Simulation summary

When trigonal TlC6F in P3m1, #156 is calculated with r2SCAN+rVV10, the formation enthalpy is -0.41 eV/atom.
We ran r2SCAN+U on V3(P2O7)F2 in P-3m1 and found that its formation enthalpy is -2.51 eV/atom.
We ran r2SCAN on hexagonal BePtMn in P63/mmc, #194 and found that its formation enthalpy is -0.57 eV/atom.
When trigonal Sn2ZrS6 in P-31m, #162 is calculated with r2SCAN+rVV10, the formation enthalpy is -0.87 eV/atom.
When TlSrI3 in Pnma is calculated with r2SCAN+rVV10, the formation enthalpy is -1.47 eV/atom.
When KSi3AsSe5 in P1 is calculated with r2SCAN, the formation enthalpy is -0.60 eV/atom.
When hexagonal Ru3ScB2 in P6/mmm, #191 is calculated with r2SCAN, the formation enthalpy is -0.48 eV/atom.
When tetragonal CdRh2Sm2 in P4/mbm, #127 is calculated with r2SCAN, the formation enthalpy is -0.69 eV/atom.
When Lu3AlO6 in R-3 is calculated with r2SCANh, the formation enthalpy is -3.73 eV/atom.
When K2ThCl6 in I4/mmm is calculated with r2SCAN, the formation enthalpy is -2.43 eV/atom.
We ran r2SCAN on tetragonal Cu3CsO4 in P4/mmm, #123 and found that its formation enthalpy is -0.91 eV/atom.
When HfZr5Ir3 in Fmmm is calculated with r2SCAN, the formation enthalpy is -0.73 eV/atom.
We ran r2SCAN on monoclinic B3O4F in P21, #4 and found that its formation enthalpy is -2.60 eV/atom.
We ran r2SCAN on orthorhombic Sn2InLa2 in Pbam, #55 and found that its formation enthalpy is -0.76 eV/atom.
We ran PBE on cubic Ir2VMg in Fm-3m, #225 and found that its formation enthalpy is -0.39 eV/atom.
We ran r2SCAN on CdPdCl4 in P-42c and found that its formation enthalpy is -0.96 eV/atom.
When Fe6GeSi in P4/mmm is calculated with r2SCAN, the formation enthalpy is -0.05 eV/atom.
When BaSiO3 in Pbcm is calculated with r2SCAN+rVV10, the formation enthalpy is -3.24 eV/atom. Measurements on BaSiO3 (P212121) find a formation enthalpy of -389.18 kcal/mol (298 K).
When rhombohedral FeBiBa2O6 in R-3m, #166 is calculated with r2SCAN+U, the formation enthalpy is -2.13 eV/atom.
When cubic Ir2CoFe in Fm-3m, #225 is calculated with r2SCAN, the formation enthalpy is 0.01 eV/atom.
When orthorhombic Sm3O4I in Cmcm, #63 is calculated with PBE, the formation enthalpy is -3.14 eV/atom.
When orthorhombic NbCuK2S4 in Fddd, #70 is calculated with r2SCANh, the formation enthalpy is -1.26 eV/atom.
When SrZn2P2 in I4/mmm is calculated with r2SCAN, the formation enthalpy is -0.75 eV/atom.
When monoclinic In2MnCoO6 in P21/c, #14 is calculated with r2SCAN+U, the formation enthalpy is -1.76 eV/atom.
We ran r2SCAN on orthorhombic KSi2N3 in Pbcn, #60 and found that its formation enthalpy is -1.11 eV/atom.
When tetragonal AlCd2NaS4 in I-4, #82 is calculated with HSEsol, the formation enthalpy is -1.02 eV/atom.
When KAuSb in Cmcm is calculated with r2SCAN, the formation enthalpy is -0.51 eV/atom.
When cubic Y3TlF10 in Fm-3m, #225 is calculated with r2SCANh, the formation enthalpy is -4.17 eV/atom.
We ran r2SCAN on cubic spinel V2ZnO4 and found that its formation enthalpy is -2.40 eV/atom.
When LiCaSn in P-6m2 is calculated with PBE, the formation enthalpy is -0.57 eV/atom.
We ran r2SCAN on tetragonal Ga2Au2Eu in I4/mmm, #139 and found that its formation enthalpy is -0.63 eV/atom.
We ran PBE on tetragonal Fe5SiB2 in I4/mcm, #140 and found that its formation enthalpy is -0.36 eV/atom.